Q: What does r²SCAN+rVV10 give for Cmce Ba5Sb4(201) on F-43m ScAuSn(110), fit 2?
A: The work of separation is 1.50 J/m², the shortest distance across is 2.79 Å and the interface dipole is -1.67 eV.

Q: What does r²SCAN+rVV10 give for BaSrTi2O6(110) [perovskite (100)] on BiI3(01-12)?
A: The work of separation is 0.473 J/m², the shortest distance across is 2.42 Å and the interface dipole is -0.934 eV.

Q: What does r²SCAN+rVV10 give for Pmc21 ScAlN2(010) [wurtzite (10-10)] on R-3m MgAl2Se4(0001)?
A: The work of separation is 0.478 J/m², the shortest distance across is 3.18 Å and the interface dipole is 0.00815 eV.

Q: What does r²SCAN+rVV10 give for monoclinic HfO2(11-1) on TaON(11-1)?
A: The work of separation is 2.98 J/m², the shortest distance across is 2.00 Å and the interface dipole is -0.295 eV.